Simulation summary

| Formula | Space group | System | Method | Remark | Result |
|---|---|---|---|---|---|
| Ta3WMo8 | P1 | - | rev-vdW-DF2 | - | DOS within ~0.4 eV of EF 0.516 states/eV per atom |
| FeY₄Zn₃ | P4/mmm | neutral Zn-on-Y antisite defect (8-fold site), 32-atom cell | HISS | doubtful: the cells may be in different spin or electronic states, so their differences needn't come from the stated change | DOS within ~0.4 eV of EF 0.497 states/eV per atom; spin polarization around the Fermi energy -0.60 %; net spin magnetic moment per cell 6.818 μ_B; largest atomic spin magnetic moment 2.796 μ_B |
| CuLa₄PdSn₈ | Cm | - | BLYP | - | DOS within ~0.4 eV of EF 0.400 states/eV per atom |
| CaLa2SnN | P2/m | As substituting for Sn, 1 in 6 | HSE06 | - | DOS within ~0.4 eV of EF 0.392 states/eV per atom |